Formula	Space group	System	Functional	Remark	Result
YPd₂Al₃	P6/mmm	-	DFT (r2SCAN)	-	shear modulus 70 GPa; Young's modulus 177 GPa
Ba₄Zn₃Al	Pmm2	(001) facet	DFT (r2SCAN)	on the first side of (001), N next to Ba, H to Ba and Zn	barrier to splitting adsorbed NH3 in r2SCAN 0.80 eV; barrier to splitting gaseous NH3 in r2SCAN 0.25 eV; energy of NH3's fragments side by side in r2SCAN -1.68 eV; transition-state energy for splitting NH3 in r2SCAN 0.255 eV
Be₂PN₃	Cmc2₁	-	DFT (r2SCAN)	-	density 3.22 g/cm³; cohesive energy 5.38 eV/atom
Zr₆As₂O	C2/m	-	DFT (r2SCAN)	-	formation energy -1.3 eV/atom
Ga₁₆Al₁₆BiAs₃₁	Fmm2	-	HSEsol	-	volume 23 Å³/atom
Ta₃GaC₂	P6₃/mmc	-	DFT (r2SCAN)	-	elongation of the equilibrium shape 1.26; flatness of the equilibrium shape 1; share of the equilibrium shape on its main form of face 46 %; mean surface energy of the equilibrium shape 2.36 J/m²; formation energy of a 5 nm particle -0.382 eV per atom; sphericity of the equilibrium shape 0.92
Ca₃TlN	Pm3̄m	(111) facet	DFT (r2SCAN)	-	work function 3.4 eV
Ni₂PdP	Cmcm	(021) facet, spin polarisation off	DFT (r2SCAN)	-	work function 4.8 eV